1. isolated Ar⁰–Y⁰ atom pair, lowest electronic state found, unrestricted calculation: scalar-relativistic r2SCAN number of excess majority-spin electrons at a distance of 1.2 Å 3, number of excess majority-spin electrons at a distance of 1.3 Å 1, number of excess majority-spin electrons at a distance of 1.4 Å 1, number of excess majority-spin electrons at a distance of 1.5 Å 1, number of excess majority-spin electrons at a distance of 1.6 Å 1, number of excess majority-spin electrons at a distance of 1.8 Å 1
2. Ru(CH3CH) on the (10-11) surface of ruthenium: rev-vdW-DF2 (remark: this method missed its lab check) energy of formation from Ru(s), CH4(g) and H2(g) 1.79 eV
3. Ir(111) surface at 1/4 monolayer carbon coverage: r2SCAN+rVV10 (remark: the added element's arrangement is assumed) workfunction 5.77 eV
4. pristine (001) facet of m-HfO2, surface O atom (bonded to H and 2 Hf; donating an H bond to S; 0.1 Å above the adsorbate-free surface's top heavy atom) beside reacted H2S (split into SH (on Hf) and H (on O)), adsorption density 0.95 nm⁻²: HSE06 ΔSCF on r2SCAN+rVV10 geometries (remark: its lab check passed, but had no case like this; the surface is metastable, as it has a lower form; other products may be lower) binding energy E_b of the oxygen 1s level with respect to the vacuum level of the surface without adsorbates (calibrated to one measured line) 537.39 eV, ΔE_B(O 1s) relative to the substrate line 1.35 eV
5. the gas-phase ion-pair formation e⁻ + BFI → BF⁺ + I⁻ + e⁻: B2GP-PLYP-D3(BJ)//ωB97X-D3(BJ) (remark: not checked against measurements) 0 K thermochemical limit for the reaction 9.30 eV
6. a single Cu adatom on Cu(111) with Sn in a quarter of its top layer: GGA-PBEsol (remark: the same calculation in r2SCAN+rVV10 missed its lab check on metal adatoms; the added element's arrangement is assumed) adsorption energy relative to the free atom (negative = bound) -3.101 eV
7. Σ19 (331)[1-10] STGB of CsCl-type NiAl: r²SCAN (remark: not checked against measurements; a lower structure may exist) work of separation 2.70 J m⁻²
8. beta-silicon nitride, complex of H at an interstitial site and a P-for-Si substitution, spin magnetic moments of 1 and 0 μB in charge states +1 and 0, respectively: HSE (remark: it has rearranged away from the named sites; one charge is never the lowest (negative U); such energies were too low in their lab check) vertical emission energy for recombination of a conduction band electron with the defect in charge state +1 3.14 eV, vertical defect-to-conduction-band transition energy, initial charge 0 5.63 eV, classical (Franck-Condon) emission energy for radiative hole capture at charge 0 0.14 eV, vertical valence-band-to-defect transition energy, initial charge +1 2.63 eV